We ran r²SCAN on interstitial K (K_i) in zincblende SiGe (ordered alloy, at the energy minimum of the migration path) (remark: a rival form or path lies close; not checked against measurements) and found that its trace of the relaxation volume tensor for q = +1, EF at the VBM is 29.8 Å³ and its relaxation volume in charge state +1 with the Fermi level at the conduction band minimum is 27.0 Å³.
When vanadium replacing Si in low quartz (silicon(IV) oxide) (ground-state structure at each charge state q) is calculated with DD-r²SCAN (remark: not checked against measurements), the trace of the relaxation volume tensor for q = -1, EF at the VBM is 16.6 Å³ and the relaxation volume in charge state -1 with the Fermi level at the conduction band minimum is -4.1 Å³.
When Ga replacing Al (Ga_Al) in corundum (aluminium oxide) (ground-state structure at each charge state q) is calculated with HSEsol (remark: not checked against measurements), the trace of the relaxation volume tensor for q = +1, EF at the VBM is 4.3 Å³ and the relaxation volume in charge state +1 with the Fermi level at the conduction band minimum is 12.2 Å³.
We ran HSE on a vacancy–N defect pair (V_O–N_O) in orthorhombic hafnium dioxide (HfO2) (space group No. 29) (most stable configuration on the diffusion path) (remark: a rival form or path lies close; not checked against measurements) and found that its trace of the relaxation volume tensor for q = +1, EF at the VBM is 1.3 Å³ and its relaxation volume in charge state +1 with the Fermi level at the conduction band minimum is 2.7 Å³.
We ran GGA-PBEsol on a Ti substitutional (Ti_Co) in face-centered cubic cobalt metal (remark: the same calculation in RPBE missed its lab check) and found that its relaxation volume is 2.9 Å³, its slope of the defect formation energy versus biaxial strain in the (111) plane (tensile positive) is -64 meV/% and its slope of defect formation energy vs. axial tensile strain, uniaxial stress in the [100] direction is -12 meV/%.
We ran r²SCAN on the bound B–vacancy pair, with the vacancy on the Si site, in orthorhombic nickel monosilicide (NiSi) (space group No. 62) (B coordinated by 6 Ni and 2 Si) (remark: rough, from a coarse k-mesh) and found that its relaxation volume is -6.4 Å³.
When interstitial Ti (Ti_i) in diamond cubic elemental silicon (space group No. 227) (most stable configuration on the diffusion path) is calculated with HSE (remark: the same calculation in r2SCAN missed its lab check), the trace of the relaxation volume tensor for q = +1, EF at the VBM is 8.8 Å³ and the relaxation volume in charge state +1 with the Fermi level at the conduction band minimum is 6.0 Å³.
When O on C's site next to P on C's site in 4H-SiC (space group P63mc) (in its lowest form at each charge) is calculated with r²SCAN (remark: the pair may not be bound; not checked against measurements), the trace of the relaxation volume tensor for q = +3, EF at the VBM is 11.8 Å³, the relaxation volume in charge state +3 with the Fermi level at the conduction band minimum is 12.9 Å³, the dE_f/dε_∥ ((001) biaxial strain, tension positive, charge state +3, EF = E_VBM) is -452 meV/%, the strain sensitivity of the defect formation energy under [100] uniaxial tensile stress, signed minimum over orientations (q = +3, Fermi level at VBM) is -198 meV/% and the max. dE_f/dε over orientations (uniaxial stress ∥ [100], tensile ε > 0, q = +3, EF = E_VBM) is -147 meV/%.
We ran r²SCAN on Mg replacing Ru (Mg_Ru) in B2 ruthenium monoaluminide (remark: not checked against measurements) and found that its relaxation volume is 5.8 Å³, its slope of the defect formation energy versus biaxial strain in the (001) plane (tensile positive) is -86 meV/% and its slope of defect formation energy vs. axial tensile strain, uniaxial stress in the [100] direction is -30 meV/%.
We ran GGA-PBEsol on interstitial Mn (Mn_i) in wurtzite aluminium nitride (space group No. 186) (most stable configuration on the diffusion path) (remark: not checked against measurements) and found that its trace of the relaxation volume tensor for q = +2, EF at the VBM is 13.6 Å³ and its relaxation volume in charge state +2 with the Fermi level at the conduction band minimum is 26.8 Å³.
When Ag replacing Ni (Ag_Ni) in cubic nickel disilicide (NiSi2) (space group No. 225) is calculated with r²SCAN (remark: not checked against measurements), the relaxation volume is 15.5 Å³, the slope of the defect formation energy versus biaxial strain in the (001) plane (tensile positive) is -96 meV/% and the slope of defect formation energy vs. axial tensile strain, uniaxial stress in the [100] direction is -28 meV/%.
We ran r²SCAN on interstitial H (H_i) in c-boron nitride (most stable configuration on the diffusion path) (remark: not checked against measurements) and found that its trace of the relaxation volume tensor for q = +1, EF at the VBM is 4.3 Å³ and its relaxation volume in charge state +1 with the Fermi level at the conduction band minimum is 4.8 Å³.
When F replacing O (F_O) in tetragonal hafnium(IV) silicate (HfSiO4) (space group No. 141) (ground-state structure at each charge state q) is calculated with DD-r²SCAN (remark: a doubtful state; not checked against measurements), the trace of the relaxation volume tensor for q = -1, EF at the VBM is 4.7 Å³, the relaxation volume in charge state -1 with the Fermi level at the conduction band minimum is 0.8 Å³, the dE_f/dε_∥ ((001) biaxial strain, tension positive, charge state -1, EF = E_VBM) is 2 meV/%, the strain sensitivity of the defect formation energy under [100] uniaxial tensile stress, signed minimum over orientations (q = -1, Fermi level at VBM) is -17 meV/% and the max. dE_f/dε over orientations (uniaxial stress ∥ [100], tensile ε > 0, q = -1, EF = E_VBM) is 19 meV/%.
When a vacancy–Sn defect pair (V_In–Sn_In) in cubic indium sesquioxide (most stable configuration on the diffusion path) is calculated with GGA-PBEsol (remark: a rival form or path lies close; not checked against measurements), the trace of the relaxation volume tensor for q = -2, EF at the VBM is 2.8 Å³ and the relaxation volume in charge state -2 with the Fermi level at the conduction band minimum is -7.8 Å³.
We ran r²SCAN on a H–vacancy defect pair (H_i–V_Ge) in hexagonal germanium oxide (ground-state structure at each charge state q) (remark: not checked against measurements) and found that its trace of the relaxation volume tensor for q = -1, EF at the VBM is -15.2 Å³, its relaxation volume in charge state -1 with the Fermi level at the conduction band minimum is -21.9 Å³, its dE_f/dε_∥ ((001) biaxial strain, tension positive, charge state -1, EF = E_VBM) is 98 meV/%, its strain sensitivity of the defect formation energy under [100] uniaxial tensile stress, signed minimum over orientations (q = -1, Fermi level at VBM) is -23 meV/% and its max. dE_f/dε over orientations (uniaxial stress ∥ [100], tensile ε > 0, q = -1, EF = E_VBM) is 105 meV/%.
We ran DD-r²SCAN on O on N's site next to a vacancy of Ga in wurtzite GaN (space group P63mc) (in its lowest form at each charge) (remark: not checked against measurements) and found that its trace of the relaxation volume tensor for q = -1, EF at the VBM is 1.9 Å³, its relaxation volume in charge state -1 with the Fermi level at the conduction band minimum is -4.2 Å³, its dE_f/dε_∥ ((001) biaxial strain, tension positive, charge state -1, EF = E_VBM) is -16 meV/%, its strain sensitivity of the defect formation energy under [100] uniaxial tensile stress, signed minimum over orientations (q = -1, Fermi level at VBM) is -23 meV/% and its max. dE_f/dε over orientations (uniaxial stress ∥ [100], tensile ε > 0, q = -1, EF = E_VBM) is 18 meV/%.
When interstitial H (H_i) in CaF2-type cobalt disilicide (most stable configuration on the diffusion path) is calculated with r²SCAN (remark: not checked against measurements), the relaxation volume is 2.4 Å³.
When P replacing Zn (P_Zn) in wurtzite zinc monoxide (space group No. 186) (ground-state structure at each charge state q) is calculated with HSE (remark: an unsure charge correction; not checked against measurements), the trace of the relaxation volume tensor for q = +3, EF at the VBM is 11.5 Å³ and the relaxation volume in charge state +3 with the Fermi level at the conduction band minimum is 19.3 Å³.
When a P–C defect pair (P_Si–C_N) in beta-trisilicon tetranitride (space group No. 176) (ground-state structure at each charge state q) is calculated with DD-r²SCAN (remark: the pair may not be bound; not checked against measurements), the trace of the relaxation volume tensor for q = -2, EF at the VBM is 5.7 Å³, the relaxation volume in charge state -2 with the Fermi level at the conduction band minimum is 1.2 Å³, the dE_f/dε_∥ ((001) biaxial strain, tension positive, charge state -2, EF = E_VBM) is -219 meV/%, the strain sensitivity of the defect formation energy under [100] uniaxial tensile stress, signed minimum over orientations (q = -2, Fermi level at VBM) is -112 meV/% and the max. dE_f/dε over orientations (uniaxial stress ∥ [100], tensile ε > 0, q = -2, EF = E_VBM) is 34 meV/%.
When a native Ge interstitial (Ge_i) in germanium-I (ground-state structure at each charge state q) is calculated with r²SCAN, the trace of the relaxation volume tensor for q = +2, EF at the VBM is 25.4 Å³, the relaxation volume in charge state +2 with the Fermi level at the conduction band minimum is 40.3 Å³, the dE_f/dε_∥ ((001) biaxial strain, tension positive, charge state +2, EF = E_VBM) is -148 meV/% and the slope of defect formation energy vs. tensile strain, uniaxial stress along [110], charge +2, Fermi level at the valence band edge is -73 meV/%.
When Cu replacing Ta (Cu_Ta) in θ-tantalum(III) nitride (space group No. 187) is calculated with RPBE (remark: not checked against measurements), the relaxation volume is -1.2 Å³, the slope of the defect formation energy versus biaxial strain in the (001) plane (tensile positive) is -59 meV/% and the slope of defect formation energy vs. axial tensile strain, uniaxial stress in the [100] direction is -21 meV/%.
When a vacancy of Zn next to a vacancy of Zn in InGaZnO4 (space group P2/m) (with its cations ordered, in its lowest form at each charge) is calculated with HSE (remark: the pair may not be bound; an unsure charge correction; not checked against measurements), the trace of the relaxation volume tensor for q = -3, EF at the VBM is -0.7 Å³ and the relaxation volume in charge state -3 with the Fermi level at the conduction band minimum is -11.8 Å³.
We ran HSE on the O vacancy (V_O) in monoclinic zirconium oxide (ground-state structure at each charge state q) (remark: not checked against measurements) and found that its trace of the relaxation volume tensor for q = +2, EF at the VBM is 0.7 Å³, its relaxation volume in charge state +2 with the Fermi level at the conduction band minimum is -0.4 Å³, its dE_f/dε_∥ ((001) biaxial strain, tension positive, charge state +2, EF = E_VBM) is 61 meV/% and its slope of defect formation energy vs. tensile strain, uniaxial stress along [100], charge +2, Fermi level at the valence band edge is 43 meV/%.
When C on O's site next to Si on Ga's site in β-Ga2O3 (space group C2/m) (in its lowest form at each charge) is calculated with HSE (remark: not checked against measurements), the defect relaxation volume for q = 0 is -0.1 Å³.